O_N substitutional at an N dangling-bond site with two Si and one Ga neighbour, near a Si3N4/polar-face GaN interface, 1.1 Å into the amorphous Si3N4 from interface 1, the Ga face, (0001), of GaN against Si3N4 by HSE06 hybrid DFT (remark: one site in one model; shallow levels aren't counted) => stable charge state q for EF anywhere in the GaN band gap 0.00 e